DFT results

Task: estimate the rVV10 result for MgGe2ZrO5 (space group P3m1) (remark: doubtful).
Answer: mean electron mass 0.74 electron masses

Task: estimate the GGA-PBE result for In2Hf2O7 (space group C2/m).
Answer: mean electron mass 0.47 electron masses